DFT results

SnGeCr2Te6, sheet; PW91; net magnetic moment 0.60 μB/atom